Q: What does ωB97M-V//ωB97X-D3(BJ) give for the gas-phase dissociation AlMe(nBu) → AlMe + nBu (remark: not checked against measurements)?
A: The bond cleavage energy at 0 K is 1.56 eV.

Task: estimate the PBE0-D3(BJ)//ωB97X-D3(BJ) result for the dissociative attachment process e + NiCl$_2$ → Cl⁻ + NiCl in the gas phase (remark: not checked against measurements).
Answer: thermochemical reaction threshold ΔE(0 K) 0.38 eV

Task: estimate the LAK on r2SCAN geometries result for an O atom (bonded to 3 Ga at 1.89 to 2.03 Å) in a-InGaZnO$_4$ (cooling rate 270 K/ps) (defect-free quenched configuration #1) (remark: such values missed their lab check; a learned potential made the glass).
Answer: ¹⁷O quadrupolar coupling constant C_Q -4.00 MHz

Task: estimate the hybrid DFT (HSE06) result for a Mg vacancy defect (Vac$_{Mg}$) in MgO (charge +2, spin 2, about D4h symmetry, nucleus: Mg with 6 O at 2.06 to 2.11 Å, 4.74 Å from the atom with the most spin, mean of 2 alike) (remark: HSE06, which gave the structure, may spread the hole too far).
Answer: ²⁵Mg quadrupolar coupling constant C$_Q$ -1.39 MHz, asymmetry parameter η 0.00, net spin within the atom's Voronoi cell 0.002 electrons, s-projected spin magnetization within the atom's PAW sphere -0.001 electrons and d contribution to the site's PAW-sphere spin magnetisation 0.001 electrons

Task: estimate the hybrid DFT (HSE06) result for a Fe interstitial defect (Fe$_{i}$) in β-Si$_3$N$_4$ (charge -2, spin 1, about Cs symmetry, nucleus: N with 3 Si at 1.70 to 1.89 Å and 1 Fe at 2.37 Å, 2.37 Å from the atom with the most spin, mean of 2 alike).
Answer: a$_{iso}$(¹⁴N) 1.45 MHz, dipolar hyperfine coupling T of ¹⁴N (A∥ = A$_{iso}$ + 2T) 1.38 MHz, ¹⁴N quadrupole coupling constant e²qQ/h -1.69 MHz, asymmetry parameter η 0.33, net spin within the atom's Voronoi cell 0.005 electrons and s-projected spin magnetization within the atom's PAW sphere 0.001 electrons

Q: What does rev-vdW-DF2 give for an adatom of Br on free-standing monolayer 2H-WS2 (remark: not checked against measurements)?
A: The binding energy of the free neutral atom to the sheet (positive if bound) is 0.78 eV.

Q: What does LAK on r2SCAN geometries give for an O atom (bonded to 1 In and 2 Ga; 2.45 Å from the defect) at interstitial H (charge -1; as H on metal; nearest metals Zn at 1.8 Å, In at 1.8 Å, Ga at 2.3 Å, Zn at 2.6 Å and In at 3.5 Å) in amorphous In-Ga-Zn oxide (In:Ga:Zn = 3:1:2) (remark: such values missed their lab check; a learned potential made the glass; usually not the lowest form at this charge)?
A: The ¹⁷O quadrupolar coupling constant C_Q is 5.10 MHz.

Task: estimate the rev-vdW-DF2 result for the surface reaction SiCH2CHCH2* → CH2CHCH2* + Si* on the Si-terminated NiSi2(111) surface (remark: not checked against measurements).
Answer: reaction energy with each species adsorbed separately -0.05 eV